{"formula": "atomic Cl on the Si-terminated NbSi2(10-12) surface", "case": "1.0 Cl atoms/nm², most stable site", "xc": "rev-vdW-DF2", "remark": "a host atom moved far off its site", "vibrational frequency of Cl in the fixed host (lowest of three modes) [cm⁻¹]": 122, "vibrational frequency of Cl in the fixed host (middle of three modes) [cm⁻¹]": 179, "vibrational frequency of Cl in the fixed host (highest of three modes) [cm⁻¹]": 222}